Calculated properties

When MoRuSi [P-6m2] is calculated with DFT (LDA), the average DOS within approximately ±0.4 eV of the Fermi level is 0.484 states/eV per atom.
We ran DFT-PBEsol on Fe6AlCd intermetallic [P-4m2, no. 115] ((2+2) SL) and found that its net magnetization is 1.64 μB per atom.
When the manganese ruthenium phosphide MnRuP4 [P2/m, no. 10] is calculated with PET-OMat-S (machine-learned potential), the Debye temperature derived from elastic moduli is 615.0 K.
When La2TeSO2 [C2/m, no. 12] ((4+4) SL) is calculated with DFT-r2SCAN, the crystallographic density Dx is 6.011 g/cm³, the mean distance to the closest neighbouring atom is 2.399 Å, the cell parameter a is 6.175 Å, the unit cell dimension b is 13.71 Å, the unit cell dimension c is 12.25 Å and the conventional unit cell angle β is 90.26 deg.